{"formula": "intermetallic TaFeIrZn", "sg": "F-43m", "xc": "r²SCAN", "net spin moment [μ_B/atom]": 0.00}
{"formula": "K3YbS3O12", "sg": "Cc", "xc": "r²SCAN", "energy separation to the next valence band of the same spin [eV]": 0.00, "magnitude of the VBM offset between spin channels [eV]": 0.08}
{"formula": "manganese rhodium sulfide (MnRh5S)", "sg": "P4/mmm", "xc": "r²SCAN", "unsigned quadrupole coupling constant (QCC) of S [MHz]": 4.07, "highest zero-field quadrupole resonance frequency of the S nuclei [MHz]": 2.04}
{"formula": "La3Al2Sn3", "sg": "Cmcm", "xc": "r²SCAN", "(ρλ)_max (worst transport axis) [×10⁻¹⁶ Ω m²]": 96.9, "transport spin polarization Pt [%]": -37}
{"formula": "rubidium silver technetium chloride (RbAgTcCl6)", "sg": "P-31c", "xc": "r2SCAN+rVV10 shifted to the HSE06 gap", "n∞": 1.86, "high-frequency dielectric constant": 3.48, "589 nm refractive index": 1.98, "double refraction at long wavelengths": 0.081, "refractive-index anisotropy at 589 nm": 0.155, "photon energy hν at the 1 per micron onset of direct absorption [eV]": 2.63}
{"formula": "barium bismuth zinc oxide (Ba3Bi2ZnO9)", "sg": "P-3m1", "xc": "r²SCAN", "per-atom electron population of the occupied Ba(5p) states": 5.9, "occupied Ba 5p band center relative to the Fermi level [eV]": -10.50, "per-atom electron population of the occupied Bi(6s) states": 1.0, "occupied Bi 6s band center relative to the Fermi level [eV]": -8.79, "per-atom electron population of the occupied Bi(6p) states": 1.1, "occupied Bi 6p band center relative to the Fermi level [eV]": -3.98}
{"formula": "C49 TiGe2", "xc": "r²SCAN", "C44 [GPa]": 84.2, "C55 [GPa]": 101, "C66 [GPa]": 71.9}
{"formula": "YFe3Al9", "sg": "C2/m", "xc": "r²SCAN", "closest Fe–Al contact distance [Å]": 2.50, "closest Y–Al contact distance [Å]": 3.06}
{"formula": "barium uranium molybdenum oxide (BaUMoO6)", "sg": "C2/c", "xc": "r2SCAN+U", "avg. Bader charge (Ba) [e]": 1.70, "avg. Bader charge (U) [e]": 2.96, "avg. Bader charge (Mo) [e]": 2.33, "avg. Bader charge (O) [e]": -1.17}
{"formula": "potassium cerium dysprosium sulfide (K4Ce3DyS8)", "sg": "R-3m", "xc": "HSE", "remark": "4f levels left out", "computed Eg [eV]": 2.87}
{"formula": "C24H36F3NO2", "sg": "P1", "xc": "r2SCAN+rVV10", "me* (DOS) [mₑ]": 5.9, "conduction-band effective DOS at 300 K [per cm³]": 3.6e+20, "CB1–CB2 separation [eV]": 0.10, "density-of-states mass md* for holes [mₑ]": 17, "Nv at 300 K [per cm³]": 1.8e+21, "energy separation ΔE to the next valence band [eV]": 0.57}
{"formula": "Cu2FeO4", "sg": "Pm", "xc": "r2SCAN+U", "per-atom electron population of the occupied Cu(3d) states": 9.1, "centroid of the occupied Cu 3d PDOS (E_VBM = 0) [eV]": -4.26, "per-atom electron population of the occupied Fe(3d) states": 5.6, "centroid of the occupied Fe 3d PDOS (E_VBM = 0) [eV]": -5.89, "per-atom electron population of the occupied O(2p) states": 5.1, "centroid of the occupied O 2p PDOS (E_VBM = 0) [eV]": -3.26}